## free pair of neutral nitrogen and nickel atoms, lowest potential curve found, separated-atom asymptote set to zero
scalar-relativistic ωB97M-V results
remark: not checked against measurements
pair interaction energy at an interatomic distance of 0.125 Å: 9503.5 eV
pair interaction energy at an interatomic distance of 0.15 Å: 6877.7 eV
pair interaction energy at an interatomic distance of 0.2 Å: 3898.3 eV
pair interaction energy at an interatomic distance of 0.25 Å: 2402.6 eV
pair interaction energy at an interatomic distance of 0.3 Å: 1588.7 eV
pair interaction energy at an interatomic distance of 0.35 Å: 1106.2 eV

## free pair of neutral neon and phosphorus atoms, lowest potential curve found, separated-atom asymptote set to zero
scalar-relativistic PBE0 results
remark: not checked against measurements
pair interaction energy at an interatomic distance of 0.35 Å: 996.2 eV
pair interaction energy at an interatomic distance of 0.4 Å: 718.4 eV
pair interaction energy at an interatomic distance of 0.45 Å: 539.3 eV
pair interaction energy at an interatomic distance of 0.5 Å: 419.9 eV
pair interaction energy at an interatomic distance of 0.6 Å: 260.3 eV
pair interaction energy at an interatomic distance of 0.7 Å: 149.5 eV

## free pair of neutral neon and cobalt atoms, lowest potential curve found, separated-atom asymptote set to zero
scalar-relativistic LDA results
remark: not checked against measurements
pair interaction energy at an interatomic distance of 0.45 Å: 725.6 eV
pair interaction energy at an interatomic distance of 0.5 Å: 519.5 eV
pair interaction energy at an interatomic distance of 0.6 Å: 285.6 eV
pair interaction energy at an interatomic distance of 0.7 Å: 169.6 eV
pair interaction energy at an interatomic distance of 0.8 Å: 105.5 eV
pair interaction energy at an interatomic distance of 0.9 Å: 65.34 eV

## an isolated pair of neutral B and Zr atoms, lowest electronic state found, relative to the separate atoms
scalar-relativistic CCSD(T) results
remark: not checked against measurements
pair interaction energy at an interatomic distance of 1.5 Å: 0.913 eV
pair interaction energy at an interatomic distance of 1.6 Å: -0.572 eV
pair interaction energy at an interatomic distance of 1.8 Å: -1.807 eV

## an isolated pair of neutral Zr and Ag atoms, lowest electronic state found, relative to the separate atoms
scalar-relativistic ωB97M-V results
remark: not checked against measurements
pair interaction energy at an interatomic distance of 2.2 Å: 0.088 eV
pair interaction energy at an interatomic distance of 2.4 Å: -0.872 eV

## free pair of neutral gallium and gold atoms, lowest potential curve found, separated-atom asymptote set to zero
scalar-relativistic MP2 results
remark: not checked against measurements
pair interaction energy at an interatomic distance of 0.9 Å: 312.3 eV
pair interaction energy at an interatomic distance of 1 Å: 196.5 eV
pair interaction energy at an interatomic distance of 1.1 Å: 123.9 eV
pair interaction energy at an interatomic distance of 1.2 Å: 77.29 eV
pair interaction energy at an interatomic distance of 1.3 Å: 47.54 eV
pair interaction energy at an interatomic distance of 1.4 Å: 28.69 eV

## free pair of neutral tin and thallium atoms, lowest potential curve found, separated-atom asymptote set to zero
scalar-relativistic Hartree-Fock results
remark: not checked against measurements
pair interaction energy at an interatomic distance of 0.4 Å: 8787.4 eV
pair interaction energy at an interatomic distance of 0.45 Å: 6155.3 eV
pair interaction energy at an interatomic distance of 0.5 Å: 4468.4 eV
pair interaction energy at an interatomic distance of 0.6 Å: 2524.6 eV
pair interaction energy at an interatomic distance of 0.7 Å: 1470.2 eV
pair interaction energy at an interatomic distance of 0.8 Å: 882.4 eV

## free pair of neutral manganese and iridium atoms, lowest potential curve found, separated-atom asymptote set to zero
scalar-relativistic CCSD(T) results
remark: not checked against measurements
pair interaction energy at an interatomic distance of 0.3 Å: 10571.6 eV
pair interaction energy at an interatomic distance of 0.35 Å: 7017.6 eV

## free pair of neutral copper and ruthenium atoms, lowest potential curve found, separated-atom asymptote set to zero
scalar-relativistic LDA results
remark: not checked against measurements
pair interaction energy at an interatomic distance of 1.3 Å: 26.09 eV
pair interaction energy at an interatomic distance of 1.4 Å: 15.20 eV
pair interaction energy at an interatomic distance of 1.5 Å: 8.450 eV
pair interaction energy at an interatomic distance of 1.6 Å: 4.161 eV
pair interaction energy at an interatomic distance of 1.8 Å: -0.656 eV
pair interaction energy at an interatomic distance of 2 Å: -2.412 eV

## free pair of neutral magnesium and sulfur atoms, lowest potential curve found, separated-atom asymptote set to zero
scalar-relativistic Hartree-Fock results
remark: not checked against measurements
pair interaction energy at an interatomic distance of 1.5 Å: 7.680 eV
pair interaction energy at an interatomic distance of 1.6 Å: 4.584 eV
pair interaction energy at an interatomic distance of 1.8 Å: 1.068 eV
pair interaction energy at an interatomic distance of 2 Å: -0.595 eV

## an isolated pair of neutral Li and Mn atoms, lowest electronic state found, relative to the separate atoms
scalar-relativistic Hartree-Fock results
remark: not checked against measurements
pair interaction energy at an interatomic distance of 0.07 Å: 9435.7 eV
pair interaction energy at an interatomic distance of 0.1 Å: 5569.3 eV
pair interaction energy at an interatomic distance of 0.125 Å: 3919.4 eV
pair interaction energy at an interatomic distance of 0.15 Å: 2898.7 eV
pair interaction energy at an interatomic distance of 0.2 Å: 1720.4 eV
pair interaction energy at an interatomic distance of 0.25 Å: 1081.8 eV

## free pair of neutral tellurium and bismuth atoms, lowest potential curve found, separated-atom asymptote set to zero
scalar-relativistic LDA results
remark: not checked against measurements
pair interaction energy at an interatomic distance of 0.4 Å: 9184.4 eV
pair interaction energy at an interatomic distance of 0.45 Å: 6464.9 eV
pair interaction energy at an interatomic distance of 0.5 Å: 4711.2 eV
pair interaction energy at an interatomic distance of 0.6 Å: 2652.7 eV
pair interaction energy at an interatomic distance of 0.7 Å: 1547.8 eV
pair interaction energy at an interatomic distance of 0.8 Å: 946.8 eV